First-principles data

Within DFT (PBEsol), ScIn$_2$Al$_2$N$_5$ (space group R3m) is found to have a formation energy of -0.85 eV atom⁻¹.
Within DFT (LDA), Ti$_5$Ta (space group Amm2) (remark: doubtful: it includes the strain energy of another functional's geometry) is found to have a formation energy of 0.09 eV atom⁻¹.
ZrCo$_5$ (space group F-43m) was studied in AM05+SOC, where its net spin moment equals 1.10 Bohr magnetons per atom.
Within hybrid DFT (HSE06), Cs2TeO2F4 (space group I4/mmm) (remark: doubtful: the cell's symmetry or starting geometry may have kept it from a lower structure) is found to have a VRH shear modulus G of 5.13 GPa and a Young's modulus E in the Hill approximation of 13.79 GPa.